Calculated properties

DFT-r2SCAN run on W(Ta) Σ3 (112)/[11̄0] symmetric tilt grain boundary, bcc W host with Ta at the boundary, solute at the W site with the most free volume, 1 atom per 0.74 nm² (remark: this method missed its lab check) finished: solute segregation energy, referenced to a substitutional site in bulk W (negative values favour segregation) = 0.02 eV
r²SCAN+rVV10 run on amorphous SiOCN with 11% H (modelled as Si40O40N18C10H14), reaction Si-O + HCl → Si-Cl + H-O of one molecule with one Si-O bond, at one 1.66 Å bond picked as typical, with the attacked Si bonded to 2 O, 1 N and 1 C, and the leaving O to 2 Si at an angle of 120° to the bond, in the product (remark: the glass is a bond-switching model) finished: q_Bader(attacked Si) = 3.00 e, AIM charge on the departing oxygen atom = -1.45 e, net Bader charge on the reacting molecule's Cl = -0.77 e, net atomic charge of the transferred H from Bader analysis = 0.64 e
rev-vdW-DF2 run on SiI2OC(CH3)(CHC(CH3)(O)) adsorbed on Ni/Si-terminated NiSi(010) (axes b < a < c) finished: longest C-O bond length in the adsorbate = 1.44 Å, d_O–Si of the adsorbed species = 1.66 Å, longest Si-I bond length in the adsorbate = 2.58 Å
r²SCAN on HSE06 geometries run on ordered Hf₀.₅Zr₀.₅O₂ (Pc), Ga substitutional on Hf next to a N substitutional on O, polar orthorhombic phase, Hf and Zr in alternate (001) planes, charge -1, spin 1/2, on the O site with 2 Hf and 1 Zr at a mean 2.11 Å, about C1 symmetry, nucleus: Ga with 1 N at 1.95 Å and 5 O at 2.00 to 2.15 Å, part of the defect, 1.95 Å from the atom with the most spin (remark: this charge is never the stable one; the isotropic part lacks core polarization; in a test radical the isotropic part was over 25% off the all-electron value) finished: isotropic hyperfine parameter a(⁶⁹Ga) = -176 MHz, b(⁶⁹Ga) (axial hf term, A∥ = a + 2b) = 2.76 MHz
optB88-vdW//rev-vdW-DF2 run on the reaction CHCHO* → CHCO* + H* on Ir(100) (remark: the same calculation in rev-vdW-DF2 missed its lab check; the saddle has no imaginary mode on a rigid slab; the saddle is mainly another motion than the bond's breaking) finished: activation energy from the adsorbed reactant = 0.63 eV
DFT-PBEsol run on Ni impurity in the Σ = 7 (0001) twist grain boundary of hcp ruthenium, boundary loaded with 0.75 solute atoms per nm² (remark: the same calculation in r2SCAN missed its lab check) finished: segregation energy at the most favorable segregation site, referenced to the lowest-energy bulk Ru site (negative means segregation is favorable) = -0.39 eV
DD-RSH-CAM run on Al7 B1 N8 (Cm), Pt substitutional on Al, ordered-alloy cell, site 4b, N coordination number 4, mean interatomic distance to these N atoms 1.90 Å (remark: a further charge may be stable) finished: highest stable charge state = 3 e, lowest value of q among the stable charge states = -3 e
harmonic transition-state theory on rev-vdW-DF2 run on N(CH₃)₂ transfer from adsorbed CpAl(N(CH₃)₂)2 to the Al/Ir-terminated IrAl(110) surface to leave adsorbed CpAl(N(CH₃)₂) (remark: this method missed its lab check on barriers; an adsorbate's ring lies on the surface, and has nearly left its metal) finished: log10 k_fwd (s⁻¹) at 200 °C = 1.8, log10 k_fwd (s⁻¹) at 300 °C = 3.8, log10 k_fwd (s⁻¹) at 400 °C = 5.2, log10(k_rev/s⁻¹) at 300 °C, per site at unit coverages = 3.5
ωB97M-V/SMD//B3LYP-D4 run on hydrolysis of the Si–Ge bond in the SiGe cluster model SiF₃-Ge(SiH₃)₃ by H2O in aqueous solution, associative pathway in pure water, 3 extra explicit H2O (remark: this method missed its lab check; in ωB97M-V/SMD it lies below a neighboring minimum, so is no barrier from that side) finished: Gibbs free energy change at 25 °C from the isolated reactants to the third transition state (transfer of hydrogen) = 35.7 kJ/mol
DFT-HSE06 run on hexagonal La₂O₃ (P3̄m1), Sn substitutional on La, overall spin moment 1 μB when the defect charge is 0, 0 μB when it is -1 (remark: one charge is never the lowest (negative U); such barriers missed their lab check, and real ones can be far lower) finished: classical thermal barrier for electron capture from the 1D configuration-coordinate model, starting charge state 0 = 0.40 eV, Marcus barrier for electron capture in charge state 0 = 0.35 eV
DFT-HSE06 run on ferroelectric orthorhombic HfO₂, Mg substitutional on Hf next to a missing O atom, charge -1, spin 1/2, on the O site with 3 Hf at a mean 2.10 Å, about C1 symmetry, nucleus: Hf with 6 O at 2.02 to 2.20 Å, with the most spin (remark: hardly checked against measurements for such a metal; the electron may be partly the host's own; the orbital term is left out, and may be large; the isotropic part lacks core polarization) finished: ¹⁷⁷Hf HFC principal value Aii (lowest in magnitude) = 154 MHz, ¹⁷⁷Hf A-tensor eigenvalue of intermediate magnitude = 157 MHz, principal component of A(¹⁷⁷Hf) with the largest absolute value = 185 MHz
DFT-r2SCAN run on WC (P-6m2), Cd migration by the vacancy mechanism, on W's site, paired with a vacancy of W (remark: not checked against measurements; activation energies built on it missed their lab check) finished: migration barrier within the (001) plane = 4.30 eV, upper bound on the 3D migration barrier = 4.42 eV, highest transition-state energy among the impurity hops, referenced to the ground-state impurity–vacancy complex = 2.04 eV
r²SCAN+rVV10 run on a-InGaZnO₄ with OH coverage of 6.9 nm⁻², C atom (in C12H33HfN4; bonded to 2 H, N and C; one of 4 alike) of reacted Hf(NEtMe)4 (turned into C12H33HfN4 (with H from the slab, on Ga and O)), adsorbate coverage of 0.43 per nm² (remark: one small patch, and a learned potential made the glass; the surface is metastable, as it has a lower form; other products may be lower) finished: smallest bond length d(C–H) = 1.09 Å, largest bond length d(C–H) = 1.10 Å, length of the C–N bond = 1.45 Å, C–C bond length = 1.53 Å, vertical distance above the highest heavy atom of the adsorbate-free surface = 3.8 Å
DFT-HSE06 run on w-AlN, Cl substitutional on N, overall spin moment 0 μB when the defect charge is 0, 1 μB when it is -1 (remark: such energies were too low in their lab check) finished: vertical defect-to-conduction-band transition energy, initial charge -1 = 1.01 eV, Eem for hole capture at q = -1 (vertical, if radiative) = 4.58 eV
binary-encounter-Bethe (BEB) theory on G0W0 levels//ωB97X-D3(BJ) run on gaseous Mo(OEt), name: ethoxomolybdenum (remark: not checked against measurements) finished: Maxwellian EII rate coefficient at kT_e = 2 eV = 1.2e-15 m³/s, Maxwellian EII rate coefficient at kT_e = 3 eV = 6.5e-15 m³/s, Maxwellian EII rate coefficient at kT_e = 5 eV = 3.1e-14 m³/s, Maxwellian EII rate coefficient at kT_e = 10 eV = 1.3e-13 m³/s
HSE06 on r²SCAN geometries run on In-Ga-O in the amorphous phase (In:Ga at. ratio 3:1), O atom (bonded to 4 In; 3.13 Å from the defect) at interstitial H (charge -1; as H on metal; nearest metals In at 1.8 Å, In at 1.9 Å, In at 2.9 Å, In at 3.2 Å and In at 3.3 Å) (remark: such values missed their lab check; a learned potential made the glass; usually not the lowest form at this charge) finished: electric quadrupole coupling constant C_Q of the O-17 nucleus = 3.15 MHz